We ran ωB97X-D3(BJ) on the protonolysis reaction SiF(NH2)3(g) + NH3(g) → Si(NH2)4(g) + HF(g) and found that its length of the reacting Si–F bond in the first reactant is 1.61 Å, its Mayer bond order (MBO) of the reactive Si–F bond in the first reactant is 1.09, its Hirshfeld atomic charge on silicon in reactant 1 is 0.50 e, its length of the hydrogen–nitrogen bond that reacts in the second reactant is 1.01 Å and its Mayer bond order (MBO) of the reactive H–N bond in the second reactant is 1.00.
When the second transition state in the aqueous cleavage of the Si-F bond of Si(OH)3-F by water (no further explicit waters, etchant at 1 mol/L, associative path; at this point: Si-F breaks and H transfer) is calculated with B3LYP-D4/C-PCM, the Si(central)–F(leaving) bond length is 2.247 Å and the absolute value of the imaginary frequency is 328 cm^-1.
When the transition state of the gas-phase ligand exchange AlF3 + Si(CH3)3(N(CH3)2) → Al(N(CH3)2)F2 + SiF(CH3)3 (reaction path with spin multiplicity 1) is calculated with ωB97X-D3(BJ), the Si-F distance (forming bond) is 1.83 Å and the Mayer bond order of the developing silicon–fluorine bond is 0.57.
When the transition state for gas-phase ligand exchange between NbHF4 and SiH4 to give NbH2F3 and SiH3F (reaction path with spin multiplicity 1) is calculated with ωB97X-D3(BJ), the Si-F distance (forming bond) is 1.83 Å and the Mayer bond order of the developing silicon–fluorine bond is 0.58.
We ran ωB97X-D3(BJ) on gas-phase ligand exchange between SiF4 and TiCl4 to form SiClF3 and TiCl3F and found that its length of the reacting Si–F bond in the first reactant is 1.57 Å, its Mayer bond order (MBO) of the reactive Si–F bond in the first reactant is 1.20, its Hirshfeld atomic charge on silicon in reactant 1 is 0.69 e, its length of the titanium–chlorine bond that reacts in the second reactant is 2.16 Å, its Mayer bond order (MBO) of the reactive Ti–Cl bond in the second reactant is 1.20 and its Hirshfeld charge of the titanium atom in the second reactant is 0.42 e.
We ran ωB97X-D3(BJ) on the initial complex of RuF5 with SiCl4 on the gas-phase ligand-exchange pathway to RuClF4 + SiCl3F (S = 3/2) and found that its distance between the Si and F atoms that become bonded in the reaction is 3.11 Å and its Si-F Mayer bond order (bond formed by the reaction) is 0.02.